Computed values

Formula & Symmetry & System & Theory & ¹H A-tensor principal component of least magnitude [MHz] & ¹H A-tensor principal component of second-largest magnitude [MHz] & ¹H principal hyperfine coupling constant (largest in magnitude) [MHz] \\
\hline
baddeleyite (zirconium(IV) oxide) & - & defect pair of H in an interstitial position and Ta on the Zr site, charge -1, spin 1/2, about C1 symmetry, nucleus: H with 1 Ta at 1.81 Å and 1 Zr at 2.18 Å, part of the defect, 1.81 Å from the atom with the most spin & HSE06 & -8.57 & -29.2 & -30.6 \\
boron nitride & F$\bar{4}$3m, #216 & defect pair of H in an interstitial position and the B vacancy, charge -1, spin 1/2, about Cs symmetry, nucleus: H with 1 N at 1.04 Å, part of the defect, 2.09 Å from the atom with the most spin & HSE06 & -4.49 & -5.33 & 14.7 \\